With r2SCAN+rVV10, we obtain for Ba2MnI2F4 (space group I4/mmm) a theoretical least direct gap of 1.96 eV.

Calculations on La3AgGeS7 (space group P63) with HSE yield an energy of formation of -1.71 eV per atom.

With r2SCAN+U, we obtain for Mn3OF5 (space group C2/m) a spin polarisation of a current along its best direction of 0.0 %, a largest altermagnetic splitting of 0.00 eV and a mean altermagnetic splitting of 0.000 eV.

With r2SCAN+D4, we obtain for HgCl (space group I4/mmm) a net moment of 0.00 μB per atom.